Computed values

hexagonal NdVGe₃ [P6₃/mmc, No. 194] by r2SCAN (remark: 4f moments left out) → magnetization M 0.00 μB per atom
monoclinic BaY₂Se₄ [Pm, No. 6] by HSEsol → magnetization M 0.00 μB per atom
hexagonal Er₃ReSi₂ [P6₃/mcm, No. 193] by r2SCAN (remark: 4f moments left out) → magnetization M 0.00 μB per atom
D019 Mn₃Ge by r2SCAN → magnetization M 0.66 μB per atom; vs measured: Mn3Ge (D0_22, I4/mmm): saturation moment per atom 0.23 μB (298 K, composition Mn3.4Ge)
monoclinic copper diphosphide [P2₁/c, No. 14] by HSE06 → magnetization M 0.00 μB per atom
trigonal indium trihydroxide [P31m, No. 157] by r²SCAN+rVV10 → magnetization M 0.00 μB per atom
SrSn3O4 [P-62c] by r2SCAN → magnetization M 0.00 μB per atom
KLaTi2S6 [C2/m] by r2SCAN → magnetization M 0.00 μB per atom
CsCrAs [P4/nmm] by r2SCAN → magnetization M 1.33 μB per atom
Li2MgRuH6 [P-31m] by r2SCAN → magnetization M 0.00 μB per atom
tetragonal Rb₄WO₅ [I4, No. 79] by r²SCANh → magnetization M 0.00 μB per atom
orthorhombic caesium tetrachloroaluminate [Pnma, No. 62] by r2SCAN → magnetization M 0.00 μB per atom